According to r²SCAN+rVV10, O on S's site in free-standing monolayer MoS2 (2H) under 2% biaxial compression has a most stable charge state for EF at midgap of 0.00 e.
At the rev-vdW-DF2 level, a vacancy of W in free-standing monolayer WSe2 (2H) under 2% biaxial compression shows a most stable charge state for EF at midgap of 0.00 e.